r²SCAN+rVV10 run on Hf2ZrSeTe5 (P3m1) finished: density of states within about 0.4 eV of the Fermi energy = 0.185 states/eV per atom
DFT (PBEsol) run on face-centered cubic Pt finished: density of states within about 0.4 eV of the Fermi energy = 1.507 states/eV per atom
r2SCAN meta-GGA run on Co-Fe compound CoFe (P-3m1), substitutional Mn impurity at the Co site (site 2 of 3), 1 of 18 replaced finished: density of states within about 0.4 eV of the Fermi energy = 0.422 states/eV per atom, spin polarization near the Fermi level = -42.45 %, cell spin magnetic moment = 85.81 μB, maximum site-projected spin moment = 3.366 μB
LAK run on Sr-Pd-Al compound SrPd2Al (P63/mmc) finished: density of states within about 0.4 eV of the Fermi energy = 0.420 states/eV per atom
r2SCAN meta-GGA run on Hf-Ta-Ga compound Hf3Ta2Ga3 (P63/mcm), substitutional Si impurity at the Ga site, 1 of 12 replaced finished: density of states within about 0.4 eV of the Fermi energy = 0.450 states/eV per atom
r2SCAN meta-GGA run on Fe-Ir-Rh-Pd compound FeIrRhPd (P4mm), neutral antisite Ir on the Rh sublattice, supercell of 32 atoms (remark: doubtful) finished: density of states within about 0.4 eV of the Fermi energy = 0.920 states/eV per atom, cell spin magnetic moment = 0.002 μB, maximum site-projected spin moment = 3.242 μB
DFT (PBEsol) run on γ2-Mn5Al8 (R3m), substitutional Ir impurity at the Mn site (next to 3 Al and 9 Mn), 1 of 10 replaced finished: density of states within about 0.4 eV of the Fermi energy = 0.636 states/eV per atom, spin polarization near the Fermi level = -8.78 %, cell spin magnetic moment = 1.701 μB, maximum site-projected spin moment = 0.904 μB
r²SCAN-L run on Zr5TaAsN5 (P1), well-separated dopants finished: density of states within about 0.4 eV of the Fermi energy = 0.370 states/eV per atom
r2SCAN meta-GGA run on NbW2Mo (Fm-3m), Ta substituting for Nb, 6.25% Ta finished: density of states within about 0.4 eV of the Fermi energy = 0.492 states/eV per atom
r2SCAN meta-GGA run on Cs2AuCdO (P-1), neutral Cd vacancy, 30-atom cell finished: density of states within about 0.4 eV of the Fermi energy = 0.184 states/eV per atom
DFT-LDA run on Ag2CuSiS4 (I-4), neutral Cu vacancy, supercell of 32 atoms (remark: doubtful: the average over energy may be far from the value at the Fermi level itself, and can even change the other way) finished: density of states within about 0.4 eV of the Fermi energy = 0.598 states/eV per atom
HSEsol run on PbO2 (lead oxide) (Pnma) finished: density of states within about 0.4 eV of the Fermi energy = 0.070 states/eV per atom
OFR2 run on Ba-Sr-Ir compound Ba8Sr6Ir (R-3), substitutional La impurity at the Ba site (12-fold site), 1 of 16 replaced finished: density of states within about 0.4 eV of the Fermi energy = 1.415 states/eV per atom
M11-L run on Mg2ScZrAu2Ag2 (P-4m2) finished: density of states within about 0.4 eV of the Fermi energy = 0.552 states/eV per atom
r²SCAN-L run on LaYAg2O2 (lanthanum yttrium silver oxide) (Imma) finished: density of states within about 0.4 eV of the Fermi energy = 0.223 states/eV per atom
r2SCAN meta-GGA run on Ti15In6BiAs2 (titanium indium bismuth arsenide) (Fmmm) finished: density of states within about 0.4 eV of the Fermi energy = 0.795 states/eV per atom, E_mix (ref. Ti5In2Bi and Ti5In2As, both I4/mmm) = 8.954 meV/atom
SG4 run on Hf5Ge3 (hafnium germanide) (P63/mcm) finished: density of states within about 0.4 eV of the Fermi energy = 0.505 states/eV per atom
DFT (PBEsol) run on Cu-In-Sn compound CuInSn2 (P4/mmm), substitutional Ga impurity at the In site, x_Ga = 25% (remark: doubtful: the k-mesh, or the interpolation on it, may be too coarse) finished: density of states within about 0.4 eV of the Fermi energy = 0.407 states/eV per atom
r2SCAN meta-GGA run on Y4Mn3Re3Ni2Si8 (I-42m) finished: density of states within about 0.4 eV of the Fermi energy = 0.517 states/eV per atom, spin polarization near the Fermi level = -13.39 %, maximum site-projected spin moment = 3.464 μB, E_mix (ref. Y2Mn3NiSi4 and Y2Re3NiSi4, both P-4m2) = -20.27 meV/atom
DFT (PBEsol) run on GeSiC3 (Cm), neutral antisite Ge on the Si sublattice, supercell of 50 atoms (remark: doubtful: it relaxed to a cell whose proportions differ from the given one's by over 8%) finished: density of states within about 0.4 eV of the Fermi energy = 0.102 states/eV per atom
DFT (PBEsol) run on Rh3S8 (rhodium sulfide) (R-3), substitutional Se impurity at the S site (4-fold site), 1 of 24 replaced finished: density of states within about 0.4 eV of the Fermi energy = 0.346 states/eV per atom
AM05 run on Ba-Zn-Sn compound BaZnSn2 (C2/c), substitutional Au impurity at the Zn site, 1 of 8 replaced finished: density of states within about 0.4 eV of the Fermi energy = 0.317 states/eV per atom
r2SCAN meta-GGA run on Sc-Rh-Ga compound Sc2RhGa3 (P63/mmc) finished: density of states within about 0.4 eV of the Fermi energy = 0.542 states/eV per atom
r²SCAN+SOC run on Cu6SnO8 (copper tin oxide) (Fm-3m) finished: density of states within about 0.4 eV of the Fermi energy = 0.431 states/eV per atom
DFT (PBEsol) run on Nb-Mn-Ir-Al compound NbMnIrAl (F-43m), substitutional Ga impurity at the Al site, x_Ga = 12.5% (remark: doubtful: the average over energy may be far from the value at the Fermi level itself, and can even change the other way) finished: density of states within about 0.4 eV of the Fermi energy = 0.311 states/eV per atom
TM run on GaAl2N2As (P1), substitutional Fe impurity at the Ga site (site 1 of 2), 1 of 8 replaced finished: density of states within about 0.4 eV of the Fermi energy = 0.077 states/eV per atom, spin polarization near the Fermi level = -14.50 %, cell spin magnetic moment = 3.589 μB, maximum site-projected spin moment = 3.213 μB
HSE12 run on Y3PdNiCuAl3 (P3) finished: density of states within about 0.4 eV of the Fermi energy = 0.518 states/eV per atom
PBEsol+SOC run on PuRu2Si2 (I4/mmm), Hf substituting for Pu, 1 in 5 finished: density of states within about 0.4 eV of the Fermi energy = 1.229 states/eV per atom, cell spin magnetic moment = 17.48 μB, maximum site-projected spin moment = 4.389 μB, highest atom-resolved orbital moment m_L in absolute value = 2.623 μB
vdW-DF-cx run on Ti3AlC (C2/m), Sb substituting for Ti, 1 in 21 finished: density of states within about 0.4 eV of the Fermi energy = 0.719 states/eV per atom
DFT (PBEsol) run on La2AuZnSi2 (P-6m2), neutral La vacancy, 24-atom cell finished: density of states within about 0.4 eV of the Fermi energy = 0.524 states/eV per atom
HSE06 hybrid DFT run on KBa3Nb4O12 (potassium barium niobium oxide) (P4/mmm), substitutional C impurity at the O site (site 3 of 3), 1 of 24 replaced finished: density of states within about 0.4 eV of the Fermi energy = 0.159 states/eV per atom
v2-sregTM run on Au (Fm-3m), Nb substituting for Au, 1 in 27 finished: density of states within about 0.4 eV of the Fermi energy = 0.481 states/eV per atom